DFT results

[r2SCAN meta-GGA] triclinic Au3Cu2Pd22Y9 (#1), middle dopant–dopant configuration: density of states within about 0.4 eV of the Fermi level = 0.391 states/eV per atom